With revTPSS, we obtain for MgTiO₃ [C2/m] a calculated band gap E_g of 2.84 eV. Experiment gives MgTiO3 (geikielite, R-3) a band gap of 3.7 eV.